rhombohedral Ni₄AuCuSn₂ in R-3m, #166, Fe substitutional on Ni (Fe_Ni) (next to 3 Au, 1 Cu, 6 Ni and 4 Sn), 1 in 16 by DFT (r2SCAN) (remark: doubtful: it includes the strain energy of another functional's geometry) -> energy of substitution 0.73 eV
trigonal NbMoS₂Se₂ in P3m1, #156, I substitutional on S (I_S) (next to 3 Mo), under -0.8% of biaxial strain in the (0001) plane, 1 in 8 by PET-OMAD-S (machine-learned potential) (remark: doubtful: it includes the strain energy of another functional's geometry) -> energy of substitution 1.14 eV
monoclinic ZrSnSSe₃ in Cm, #8, Hf substitutional on Zr (Hf_Zr) (site 2 of 2), 1 in 6 by PET-OMat-S+D3(BJ) (machine-learned potential) -> energy of substitution -0.05 eV
rhombohedral Sb₃V₃N₈ in R3, #146, Ge substitutional on N (Ge_N) (next to 3 V), 1 in 16 by DFT (PBE) -> energy of substitution 1.75 eV
monoclinic Cs₂HgS₂ in P2₁/c, #14, Ag substitutional on Hg (Ag_Hg), 1 in 6 by DFT (r2SCAN) (remark: doubtful: it includes the strain energy of another functional's geometry) -> energy of substitution 1.30 eV
orthorhombic NbW₂MoS₈ in Pmm2, #25, Br substitutional on S (Br_S) (next to 2 Mo and 1 W), 1 in 32 by PET-OMat-S (machine-learned potential) (remark: doubtful: it includes the strain energy of another functional's geometry) -> energy of substitution 1.01 eV
trigonal SnSi₃C₄ in P3m1, #156, As substitutional on C (As_C) (site 1 of 4), under -1.5% of biaxial strain in the (0001) plane (on the ordered crystal's own axes), 1 in 16 by PBE+D3(BJ) (remark: doubtful: it includes the strain energy of another functional's geometry) -> energy of substitution 3.65 eV
rhombohedral ZnSiAsBi in R3m, #160, S substitutional on As (S_As), 1 in 7 by DFT (PBE) -> energy of substitution -0.36 eV